{"formula": "regular O site near the interface between amorphous In₃GaZn₂O₈ and amorphous Al₂O₃ on top of it", "case": "3.2 Å into the amorphous Al2O3 from interface 1, total charge +1, reaction: O-H → H on another O, sought towards the channel's middle", "xc": "r²SCAN", "remark": "one path at one site in one model; only H's modes are counted; not checked against measurements", "zero-point correction to the forward barrier (with hydrogen) [eV]": -0.149, "zero-point correction to the forward barrier (with deuterium) [eV]": -0.105, "zero-point correction to the reverse barrier (with hydrogen) [eV]": -0.145, "zero-point correction to the reverse barrier (with deuterium) [eV]": -0.103, "zero-point correction to the reaction energy (with hydrogen) [eV]": -0.003, "zero-point correction to the reaction energy (with deuterium) [eV]": -0.002}
{"formula": "a-In-Zn-O (cation ratio In:Zn = 5:1)", "case": "O atom (neighbours Zn at 1.99 Å (which has 4 O), In at 2.04 Å (4 O), In at 2.19 Å (6 O), In at 2.35 Å (6 O); 3.23 Å from the defect) at an O vacancy holding one H (charge +1; as H on metal; the missing O was bonded to 3 In and 1 Zn; nearest metals In at 2.0 Å, Zn at 2.5 Å, In at 2.6 Å, In at 2.8 Å and In at 3.0 Å)", "xc": "LAK on r²SCAN geometries", "remark": "such values missed their lab check; a learned potential made the glass", "quadrupole coupling C_Q of ¹⁷O [MHz]": -2.83, "field-gradient asymmetry η": 0.88}
{"formula": "TaN (tantalum mononitride)", "sg": "P6̄m2", "case": "WC-type structure, in shear on (10-10) along [-12-10], other stresses relaxed", "xc": "r²SCAN", "distance between the Ta-N neighbours that the load stretches most (at 17.5% shear strain) [Å]": 2.313, "distance between the Ta-N neighbours that the load stretches most (at 21% shear strain) [Å]": 2.329, "distance between the Ta-N neighbours that the load stretches most (at 24.5% shear strain) [Å]": 2.344, "distance between the Ta-N neighbours that the load stretches most (at 28% shear strain) [Å]": 2.354, "distance between the Ta-N neighbours that the load stretches most (at 31.5% shear strain) [Å]": 2.362}
{"formula": "bixbyite yttria", "case": "interstitial F (Fᵢ)", "xc": "r²SCAN", "remark": "the guest may have taken a host atom's site", "distance from the F atom to its nearest neighbour, Y (charge +1) [Å]": 2.31}